## K2GeH6 [Fm-3m]
HSE06 with spin-orbit coupling results
excess of the least direct gap over the band gap by HSE06 with spin-orbit coupling: 0.53 eV
narrowing of HSE06's band gap by spin-orbit coupling: 0.00 eV

## KAgGeF6 [P312]
HSE06 with spin-orbit coupling results
excess of the least direct gap over the band gap by HSE06 with spin-orbit coupling: 0.03 eV
narrowing of HSE06's band gap by spin-orbit coupling: 0.12 eV

## zircon-type CaCrO$_{4}$
HSE06 with spin-orbit coupling results
excess of the least direct gap over the band gap by HSE06 with spin-orbit coupling: 0.00 eV
narrowing of HSE06's band gap by spin-orbit coupling: 0.00 eV